| crystal | space group | system | method | remark | result |
|---|---|---|---|---|---|
| KVCl6 | #216 | +1% uniaxial strain along [111] | RS-DDH | - | computed electronic band gap 2.77 eV |
| SrSn2Se3 | #71 | +1.2% uniaxial strain along [010] | r2SCAN | - | E_strain 1.422 meV per atom; axial stress under uniaxial loading (tensile positive) 1.344 GPa |
| C8H7NO2 | P21 | - | evGW0@r²SCAN | - | computed lowest direct bandgap 4.898 eV |
| CoSCl | #12 | - | r²SCAN+rVV10 | - | average volume per atom 17.5 Å3/atom |
| BaNiPb3 | #107 | - | PET-OMat-S (machine-learned potential) | without LO-TO splitting | top zone-centre optical mode 162 cm^-1 |
| YScO3 | Pnma | +1.5% uniaxial strain along [100] | PBEsol | - | energy at which optical absorption first reaches 10 per micrometre 4.803 eV; R at 589 nm 15.21 %; n at 589 nm 2.278; optical constant k at λ = 589 nm 0.000; n at 193 nm 2.560; optical constant k at λ = 193 nm 1.204 |
| Y2ScAlN4 | #12 | - | PBEsol | - | shear modulus (VRH average) 114.7 GPa; isotropic Young's modulus in the Voigt–Reuss–Hill (VRH) scheme 286.0 GPa; Poisson's ratio (Hill) 0.247; longitudinal wave velocity of the polycrystalline aggregate 8.058 km/s; transverse wave speed c_T in a polycrystalline solid 4.670 km/s |
| K3Cl2Br | P-3m1 | - | LDA | - | hole effective mass (harmonic mean over directions) 1.670 m_0 |
| W3Pb | #223 | +1.5% biaxial strain in the (111) plane, other dimensions held | r2SCAN | - | R at 589 nm 55.41 %; n at 589 nm 4.615; optical constant k at λ = 589 nm 3.142; n at 193 nm 2.069; optical constant k at λ = 193 nm 2.295 |
| Cu3AgO4 | #65 | - | LDA | doubtful: it includes the strain energy of another functional's geometry | relative energy vs. Fmmm ordering 22.43 meV per atom |
| YFe3Ni2 | #191 | - | v2-sregTM | - | net magnetization 1.29 μB/atom |
| Pd20AgAu3 | #139 | +1.6% uniaxial strain along [110] | r2SCAN | - | density of states within about 0.4 eV of the Fermi energy 1.389 states/eV per atom; E_strain 0.675 meV per atom; axial stress under uniaxial loading (tensile positive) 0.920 GPa |
| HfZrO2Se2 | #25 | at 2.5 GPa | PBEsol | - | average volume per atom 19.1 Å3/atom |
| DyAgSe2 | R-3m | - | MACE-MPA-0 (machine-learned potential) | - | min. optical phonon freq. at Γ (imag. as negative) 42.40 cm^-1 |
| Ni10SnSiSe4 | #65 | - | r²SCAN+rVV10 | - | computed electronic band gap 0.00 eV |
| sinoite (Si2N2O) | - | +2.4% shear strain between [100] and [010] | r2SCAN | - | hole effective mass (harmonic mean over directions) 2.379 m_0; E_strain 1.708 meV per atom; shear stress τ 1.911 GPa |